| crystal | symmetry | theory | remark | total magnetic moment per atom [μB per atom] |
|---|---|---|---|---|
| rhombohedral MgTi₂S₄ | R3m | r²SCAN+rVV10 | the magnetic order is undecided | 0.00 |
| BaCo2Al6Si3 | P6/mmm | r2SCAN | - | 0.00 |
| tetragonal KMnBe₃As₃ | P4mm | r2SCAN | - | 0.00 |
| BiSeCl | Pnma | r²SCAN+rVV10 | - | 0.00 |
| tetragonal SrN₂ | I4/mmm | PBE | - | 0.00 |
| monoclinic KFeTaN₃ | Cc | r²SCAN+rVV10 | - | 0.00 |
| orthorhombic MnFeS₂ | Pccm | r2SCAN | - | 0.00 |
| rhombohedral Ni₉O₈Cl₂ | R3̄m | r2SCAN | the magnetic order is undecided | 0.11 |
| rhombohedral Ba₂Mg₁₇ | R3̄m | PBE | - | 0.00 |
| Rb3MgH5 | I4/mcm | r2SCAN | - | 0.00 |
| triclinic GdTiTeI₅ | P1 | r2SCAN | - | 0.88 |
| TmPdPtSn | F-43m | PBE | 4f moments left out | 0.00 |
| ThMo2Si2C | P4/mmm | r2SCAN | - | 0.00 |
| CuF2 | Pbca | r²SCAN+D4 | - | 0.00 |
| cubic LiBaAlF₆ | F4̄3m | PBE | - | 0.00 |
| monoclinic LiSbS₂ | C2/c | r2SCAN | - | 0.00 |